Calculations on niobia (space group Cm) with r2SCAN meta-GGA (remark: doubtful) yield a mean nearest-neighbor separation of 1.916 Å.

Calculations on SnGeSi2O8 (space group P3) with r2SCAN+D3(BJ) yield a me* of 0.59 m_e.

As measured, Lu2O3 (body-centred cubic, Ia-3) has a formation enthalpy of -448.9 kcal/mol (298.15 K). With revPBE+D3(BJ), we obtain for lutetium(III) oxide (space group R-3c) (remark: doubtful: it includes the strain energy of another functional's geometry) a ΔHf of -3.7 eV atom⁻¹.

With GFN1-xTB (tight binding), we obtain for TiW2MoS8 (space group P3m1) (+3% [11-20] uniaxial strain) a density of states within about 0.4 eV of the Fermi energy of 0.260 states/eV per atom, a strain energy of 7.102 meV/atom and an applied uniaxial stress (σ > 0 for tension) of 4.255 GPa.

With GGA-PBEsol, we obtain for HfTiSi2 (space group Pmc21) (+2.4% uniaxial strain along [100], other dimensions held) a mean nearest-neighbor separation of 2.547 Å, a shortest Hf–X distance (X in the first shell) of 2.624 Å and a largest Hf–ligand distance in the first coordination shell of 2.837 Å.

With GGA-PBE, we obtain for copper(I) gallium oxide (space group P3m1) a ΔHf of -1.0 eV atom⁻¹.

With GGA-PBE, we obtain for ZrCrSi2 (space group Immm) a ΔHf of -0.6 eV atom⁻¹.

With DFT-LDA, we obtain for W4S3Se3Te2 (space group P3m1) (remark: doubtful) a me* of 0.41 m_e.

With GGA-PBE, we obtain for VMn2Tl (space group Fm-3m) (remark: doubtful: it includes the strain energy of another functional's geometry) a ΔHf of 0.3 eV atom⁻¹.

With DFT-LDA, we obtain for PbSiGe2 (space group R3m) an elastic stiffness coefficient c33 of 124.9 GPa and an elastic stiffness coefficient c44 of 34.57 GPa.

With r2SCAN meta-GGA, we obtain for W2Fe4ZnSn (space group R-3m) ((10-10)-layered antiferromagnetic order) (remark: doubtful: it includes the strain energy of another functional's geometry) a relative energy vs. the run started from ferromagnetic order of -57.03 meV per Fe atom.

Calculations on LuYAl2O6 (space group Pmma) (Pmma ordered phase, 67% dissimilar pairs) with GGA-PBEsol yield a me* of 0.76 m_e.

With GGA-PBEsol, we obtain for InGa4AlN6 (space group R3) a me* of 0.17 m_e.

With WC, we obtain for NaBiRu2O6 (space group R3) a density of states within about 0.2 eV of the Fermi energy of 0.529 states/eV per atom, a DOS spin polarization near EF of -28.22 % and a maximum atom-resolved spin moment of 1.252 μB.

With DFT-LDA, we obtain for rock salt lithium chloride (+2% (001) biaxial strain, out-of-plane dimension fixed) a me* of 0.46 m_e.

Calculations on Ti2Au3In3 (space group Amm2) with r2SCAN meta-GGA yield a density of states within about 0.2 eV of the Fermi energy of 0.592 states/eV per atom.